Within DFT-r2SCAN, H trapped at a vacancy of N in NbN (niobium nitride) (P6̄m2, No. 187) (H coordinated by 6 Nb and 2 N) is found to have a shortest H-Nb interatomic distance of 2.27 Å, a shortest H-N interatomic distance of 2.91 Å and an off-centre distance of hydrogen from the closest ideal nitrogen site (vacated) of 0.00 Å.